First-principles data

beta-Ga2O3 in C2/m, C on O's site, threefold (two tetrahedral Ga neighbors) O site, neutral, C relaxed off the site, 1e20 defects/cm³, averaged over directions by HSE06 (partly with r2SCAN force constants) + T-matrix and Boltzmann transport (remark: the same calculation in r2SCAN missed its lab check) -> lattice thermal conductivity at 300 K (with only the defect's mass change) 16.2 W/(m K), lattice thermal conductivity at 300 K (with only the defect's force-constant change) 14.6 W/(m K)
GaN, layered hexagonal, buckling suppressed by constraint, cation-site dopants Mg (8.33%) and Ti (8.33%), fully relaxed Ga$_{40}$Mg$_{4}$Ti$_{4}$N$_{48}$ supercell, one special quasi-random structure by HSE06 on r2SCAN+rVV10 geometries (remark: this method missed its lab check) -> calculated band gap (counting any defect levels) 2.72 eV
NiSi(010) (clean surface, Pnma indexing, b = shortest axis), C atom (bonded to 3 H and Al, and to Ni of the surface) of intact adsorbed AlMe2Cl, surface concentration Γ = 0.89 nm⁻² by r2SCAN ΔSCF on r2SCAN+rVV10 geometries (remark: its lab check passed, but had no case like this; the thin slab distorts; the surface is metastable, as it has a lower form; at best metastable, as a reacted form is lower) -> core-level C 1s binding energy (from the Fermi level, calibrated to one measured line) 283.58 eV
NiAsSe in P2$_{1}$3, cubic, crystal structure from r2SCAN by LAK -> product ρλ of resistivity and mean free path (constant mean free path) 16.5 ×10⁻¹⁶ Ω m²